{"formula": "Li2CrBr4", "sg": "C2/m", "xc": "PBEsol+DMFT", "largest screened d-shell local moment in the paramagnetic phase [μ_B]": 3.990, "maximum equal-time d-shell moment [μ_B]": 4.046}
{"formula": "CuMnO2", "sg": "R-3m", "xc": "PBEsol+DMFT", "largest screened d-shell local moment in the paramagnetic phase [μ_B]": 3.929, "maximum equal-time d-shell moment [μ_B]": 4.006}
{"formula": "CuSnOS", "sg": "P4/nmm", "xc": "PBEsol+DMFT", "largest screened d-shell local moment in the paramagnetic phase [μ_B]": 0.026, "maximum equal-time d-shell moment [μ_B]": 0.460, "quasiparticle mass enhancement": 1.011}
{"formula": "Pt4CoNi5", "sg": "P4/mmm", "xc": "PBEsol+DMFT", "largest screened d-shell local moment in the paramagnetic phase [μ_B]": 1.514, "maximum equal-time d-shell moment [μ_B]": 1.845, "quasiparticle mass enhancement": 2.454}
{"formula": "HfV2C2", "sg": "Immm", "xc": "PBEsol+DMFT", "largest screened d-shell local moment in the paramagnetic phase [μ_B]": 0.066, "maximum equal-time d-shell moment [μ_B]": 1.747, "quasiparticle mass enhancement": 1.158}
{"formula": "TaNi2Pd", "sg": "Pmmn", "xc": "PBEsol+DMFT", "largest screened d-shell local moment in the paramagnetic phase [μ_B]": 0.069, "maximum equal-time d-shell moment [μ_B]": 1.031, "quasiparticle mass enhancement": 1.201}
{"formula": "NiAgCu6", "sg": "Pmm2", "xc": "PBEsol+DMFT", "largest screened d-shell local moment in the paramagnetic phase [μ_B]": 0.170, "maximum equal-time d-shell moment [μ_B]": 0.979, "quasiparticle mass enhancement": 1.300}
{"formula": "FeNiAs", "sg": "P-62m", "xc": "PBEsol+DMFT", "remark": "not the ground state", "largest screened d-shell local moment in the paramagnetic phase [μ_B]": 1.359, "maximum equal-time d-shell moment [μ_B]": 2.115, "quasiparticle mass enhancement": 3.120}
{"formula": "Fe3Mn", "sg": "P2/m", "xc": "PBEsol+DMFT", "largest screened d-shell local moment in the paramagnetic phase [μ_B]": 1.832, "maximum equal-time d-shell moment [μ_B]": 2.628}
{"formula": "Hf3TiFe8", "sg": "R3m", "xc": "PBEsol+DMFT", "largest screened d-shell local moment in the paramagnetic phase [μ_B]": 0.730, "maximum equal-time d-shell moment [μ_B]": 1.932, "quasiparticle mass enhancement": 1.875}
{"formula": "WCo7", "sg": "Fm-3m", "case": "+2% biaxial (001) strain at constant perpendicular cell length", "xc": "PBEsol+DMFT", "largest screened d-shell local moment in the paramagnetic phase [μ_B]": 0.987, "maximum equal-time d-shell moment [μ_B]": 1.703, "quasiparticle mass enhancement": 1.973}
{"formula": "Fe3Pd3Co2", "sg": "Pmmm", "xc": "PBEsol+DMFT", "largest screened d-shell local moment in the paramagnetic phase [μ_B]": 2.719, "maximum equal-time d-shell moment [μ_B]": 2.877}
{"formula": "Cd2RhAl3", "sg": "R-3m", "case": "under an applied pressure of 10 GPa", "xc": "PBEsol+DMFT", "largest screened d-shell local moment in the paramagnetic phase [μ_B]": 0.042, "maximum equal-time d-shell moment [μ_B]": 1.034, "quasiparticle mass enhancement": 1.020}
{"formula": "distorted-rutile niobium dioxide", "sg": "I41/a", "xc": "PBEsol+DMFT", "largest screened d-shell local moment in the paramagnetic phase [μ_B]": 0.041, "maximum equal-time d-shell moment [μ_B]": 1.397}
{"formula": "Ni2Te", "sg": "Cmcm", "xc": "PBEsol+DMFT", "largest screened d-shell local moment in the paramagnetic phase [μ_B]": 0.157, "maximum equal-time d-shell moment [μ_B]": 1.009, "quasiparticle mass enhancement": 1.565}
{"formula": "RuNb3CrN5", "sg": "Imm2", "xc": "PBEsol+DMFT", "largest screened d-shell local moment in the paramagnetic phase [μ_B]": 2.847, "maximum equal-time d-shell moment [μ_B]": 3.097}